We ran r²SCAN+rVV10 on Ba₂Mn₃As₃F (space group No. 129) and found that its maximum local moment m_max is 3.95 Bohr magnetons and its saturation magnetization is 0.00 T. When LiMn₃O₆ (space group No. 11) is calculated with r²SCAN+U, the maximum local moment m_max is 3.21 Bohr magnetons, the saturation magnetization is 0.48 T and the magnetic energy difference ΔE = E_other − EFM (lowest-energy other order) is -7 meV per magnetic atom. When BaAgF₆ (space group No. 2) is calculated with r²SCAN+rVV10, the maximum local moment m_max is 0.38 Bohr magnetons, the saturation magnetization is 0.00 T and the magnetic energy difference ΔE = E_other − EFM (lowest-energy other order) is -3 meV per magnetic atom. We ran DFT-PBE on inverse Heusler TiFe₂Co and found that its maximum local moment m_max is 2.66 Bohr magnetons, its saturation magnetization is 1.16 T, its magnitude of the spin polarisation of the Fermi-level density of states is 28 % and its magnetic energy difference ΔE = E_other − EFM (lowest-energy other order) is 129 meV per magnetic atom. When Co₄MnSe₄ (space group No. 160) is calculated with DFT-r2SCAN, the maximum local moment m_max is 4.04 Bohr magnetons, the saturation magnetization is 0.32 T and the magnitude of the spin polarisation of the Fermi-level density of states is 100 %. We ran DFT-r2SCAN on ZrMnAl (space group No. 74) and found that its maximum local moment m_max is 3.42 Bohr magnetons, its saturation magnetization is 0.53 T, its magnitude of the spin polarisation of the Fermi-level density of states is 25 % and its magnetic energy difference ΔE = E_other − EFM (lowest-energy other order) is 8 meV per magnetic atom. When KOsSbO6 (space group Imma) is calculated with DFT-r2SCAN (remark: the magnetic order is undecided), the maximum local moment m_max is 0.72 Bohr magnetons, the saturation magnetization is 0.00 T, the magnitude of the spin polarisation of the Fermi-level density of states is 0.0 % and the magnetic energy difference ΔE = E_other − EFM (lowest-energy other order) is -3 meV per magnetic atom. When Rb₄Fe₁₀O₁₇ (space group No. 146) is calculated with DFT-r2SCAN, the maximum local moment m_max is 3.88 Bohr magnetons, the saturation magnetization is 0.00 T and the magnetic energy difference ΔE = E_other − EFM (lowest-energy other order) is -339 meV per magnetic atom. When HgFeF6 (space group P-1) is calculated with DFT-r2SCAN, the maximum local moment m_max is 3.11 Bohr magnetons, the saturation magnetization is 0.00 T and the magnetic energy difference ΔE = E_other − EFM (lowest-energy other order) is -4 meV per magnetic atom. We ran DFT-r2SCAN on Na₂VTeO₆ (space group No. 46) and found that its maximum local moment m_max is 0.69 Bohr magnetons, its saturation magnetization is 0.00 T and its magnetic energy difference ΔE = E_other − EFM (lowest-energy other order) is -4 meV per magnetic atom. When VO (space group P63/mmc) is calculated with PBE+U, the maximum local moment m_max is 2.14 Bohr magnetons, the saturation magnetization is 0.00 T and the magnetic energy difference ΔE = E_other − EFM (lowest-energy other order) is -437 meV per magnetic atom. When Li₂TcCl₆ (space group No. 148) is calculated with DFT-r2SCAN, the maximum local moment m_max is 2.09 Bohr magnetons, the saturation magnetization is 0.00 T and the magnetic energy difference ΔE = E_other − EFM (lowest-energy other order) is -5 meV per magnetic atom. When MoO(PO₄) (space group No. 85) is calculated with r²SCAN+U+rVV10 (remark: the magnetic order is undecided), the maximum local moment m_max is 0.43 Bohr magnetons, the saturation magnetization is 0.15 T and the magnetic energy difference ΔE = E_other − EFM (lowest-energy other order) is 0.0 meV per magnetic atom. We ran DFT-PBEsol on beta-copper pyroarsenate and found that its maximum local moment m_max is 0.56 Bohr magnetons, its saturation magnetization is 0.00 T and its magnetic energy difference ΔE = E_other − EFM (lowest-energy other order) is -46 meV per magnetic atom. When Fe₃Sn (space group No. 221) is calculated with DFT-r2SCAN, the maximum local moment m_max is 2.80 Bohr magnetons, the saturation magnetization is 1.64 T, the magnitude of the spin polarisation of the Fermi-level density of states is 14 % and the magnetic energy difference ΔE = E_other − EFM (lowest-energy other order) is 88 meV per magnetic atom. Experiment gives Fe3Sn (D0_19, P63/mmc) an ordered moment of 2.27 μB (for Fe, 77 K). Experiment gives Fe3Sn (P63/mmc) a saturation magnetisation of 1.48 T (300 K). We ran r²SCAN+U on NiCo₂O₂F₄ (space group No. 136) and found that its maximum local moment m_max is 1.93 Bohr magnetons, its saturation magnetization is 0.73 T and its magnetic energy difference ΔE = E_other − EFM (lowest-energy other order) is 1 meV per magnetic atom. We ran DFT-PBE on Ag₂Mn₃F₁₂ (space group No. 115) and found that its maximum local moment m_max is 3.69 Bohr magnetons, its saturation magnetization is 0.52 T, its magnitude of the spin polarisation of the Fermi-level density of states is 100 % and its magnetic energy difference ΔE = E_other − EFM (lowest-energy other order) is 32 meV per magnetic atom. When CoICl (space group No. 33) is calculated with DFT-r2SCAN, the maximum local moment m_max is 2.40 Bohr magnetons, the saturation magnetization is 0.00 T and the magnetic energy difference ΔE = E_other − EFM (lowest-energy other order) is -41 meV per magnetic atom. When Mn₅Se₂S₃ (space group No. 166) is calculated with r²SCAN+rVV10, the maximum local moment m_max is 4.31 Bohr magnetons, the saturation magnetization is 0.00 T and the magnetic energy difference ΔE = E_other − EFM (lowest-energy other order) is -149 meV per magnetic atom. We ran DFT-r2SCAN on Sr₂Fe₃As₄ (space group No. 68) and found that its maximum local moment m_max is 2.88 Bohr magnetons, its saturation magnetization is 0.15 T, its magnitude of the spin polarisation of the Fermi-level density of states is 24 % and its magnetic energy difference ΔE = E_other − EFM (lowest-energy other order) is -233.3 meV per magnetic atom. We ran DFT-r2SCAN on LuU₄N₅ (space group No. 139) (remark: the magnetic order is undecided) and found that its maximum local moment m_max is 1.52 Bohr magnetons, its saturation magnetization is 0.00 T, its magnitude of the spin polarisation of the Fermi-level density of states is 0.0 % and its magnetic energy difference ΔE = E_other − EFM (lowest-energy other order) is -3.8 meV per magnetic atom. When BaV(PO₄)₂ (space group No. 12) is calculated with r²SCAN+rVV10, the maximum local moment m_max is 0.79 Bohr magnetons, the saturation magnetization is 0.00 T and the magnetic energy difference ΔE = E_other − EFM (lowest-energy other order) is -2 meV per magnetic atom. We ran DFT-r2SCAN on Li₂BaMn₂As₃ (space group No. 36) and found that its maximum local moment m_max is 4.11 Bohr magnetons, its saturation magnetization is 0.60 T, its magnitude of the spin polarisation of the Fermi-level density of states is 100 % and its magnetic energy difference ΔE = E_other − EFM (lowest-energy other order) is 10 meV per magnetic atom. We ran DFT-r2SCAN on CoMnO₃ (space group No. 12) and found that its maximum local moment m_max is 2.59 Bohr magnetons, its saturation magnetization is 0.00 T, its magnitude of the spin polarisation of the Fermi-level density of states is 100 % and its magnetic energy difference ΔE = E_other − EFM (lowest-energy other order) is -145 meV per magnetic atom. In the lab, CoMnO3 (ilmenite, R-3) shows a saturation magnetisation of 0.161 T (298 K).